DFT results

Crystal  Case  Method  Remark  Shortest bond from adsorbate Cl to surface Mg [Å]  Shortest bond from adsorbate Ta to surface O [Å]  Largest change in Ta-Cl bond length on adsorption [Å]
TaCl5/MgO(100) adsorption system with a bare substrate  not dissociated, surface concentration 0.71E14 cm-2  r2SCAN+rVV10  a bond of the surface opens  2.60  1.94  0.119